First-principles data

With HSE06-D3(BJ)//r²SCAN+rVV10, we obtain for the reaction H* → H(g) (desorption of a radical) at a surface N atom on H-covered AlN(000-1) (H on three top atoms in four, 1.00 nm² cell) (remark: not checked against measurements) a ΔE$_{des}$ of 4.85 eV.